DFT results

[r2SCAN+rVV10] RbSn2Cl5 (I4/mcm, no. 140): average Rb Bader charge = 0.87 e, average Sn Bader charge = 1.32 e, average Cl Bader charge = -0.70 e
[r2SCAN+rVV10] AgGaP2Se6 (Pbca, no. 61): occupation n_4p per Se atom = 4.4, DOS-weighted average of E − E_VBM over occupied Se 4p states = -2.76 eV
[r²SCAN] Ba4Lu6O13 (Iba2, no. 45): formation energy relative to the convex hull = 64 meV atom⁻¹, cohesive energy per atom = 6.54 eV/atom, crystallographic density Dx = 7.88 g/cm3
[r2SCAN+rVV10] Ba2CdTe2F2 (P-4m2, no. 115): average Ba Bader charge = 1.57 e, average Cd Bader charge = 0.56 e, average Te Bader charge = -0.99 e, average F Bader charge = -0.86 e
[r²SCAN] Ni4PdPt3 (P4/mmm): dNN(Ni–Pt) = 2.57 Å, dNN(Ni–Pd) = 2.59 Å
[r²SCAN] NaAg(CO3)2 (R-3, no. 148): effective density of states in the valence band at 300 K = 7.4e+20 cm⁻³, energy offset ΔE to the next same-spin valence band = 0.14 eV, splitting between the highest spin-up and highest spin-down valence states = 0.14 eV
[HSE] CsScUSe5 (Cmcm, no. 63): theoretical direct gap Eg^dir = 2.06 eV
[r²SCAN] MnPt6In (Fm-3m, no. 225): mean atomic volume = 15.6 A^3/atom
[r2SCAN+U] Ca2FeNpO6 (P-1): formation energy relative to the convex hull = 67 meV atom⁻¹, crystallographic density Dx = 5.96 g/cm3, E_form (SOC) = -3.007 eV/atom
[r2SCAN+rVV10] Cs6AgI5 (C2/m, no. 12): mean Bader basin volume V_Bader of Cs = 43.0 Å^3, mean Bader basin volume V_Bader of Ag = 58.5 Å^3, mean Bader basin volume V_Bader of I = 64.3 Å^3
[r²SCAN] LiHoSe2 (R-3m, no. 166): occupation n_5d per Ho atom = 1.8, occupation n_4p per Se atom = 4.9, DOS-weighted average of E − E_VBM over occupied Se 4p states = -1.91 eV
[r²SCAN] Fe2SiP (Pmc21, no. 26): maximum sphere-projected spin moment = 1.47 μB, relative energy of the lowest-lying non-altermagnetic spin structure (lowest altermagnet taken as zero) = -43 meV per magnetic atom
[r2SCAN shifted to the HSE06 gap] YInTeO6 (P-31c, no. 163): n(E ⊥ c) at 589 nm = 1.91, real part of the refractive index for E ∥ c at 589 nm = 1.86
[r²SCAN] CuPtPS2 (Cmc21, no. 36): elastic tensor component C11 = 208 GPa, elastic tensor component C12 = 109 GPa, elastic tensor component C13 = 65.1 GPa, elastic tensor component C22 = 201 GPa, elastic tensor component C23 = 67.3 GPa, elastic tensor component C33 = 274 GPa
[r²SCAN] ordered Ta0.2Nb0.8Mn (P4/mmm, no. 123): ⟨ε2^inter⟩ (800–2500 nm) = 16
[r²SCAN] Y4Ga3Si (Pmm2, no. 25): ρλ figure of merit along the worst transport axis = 49.2 ×10⁻¹⁶ Ω m², degree of transport spin polarisation = 42 %